Computed values

Q: What does GGA-PBE give for Cu on Pd(100) at −2% strain, at 380 K and 0.5 ML/s?
A: The step-down diffusion barrier is 0.487 eV.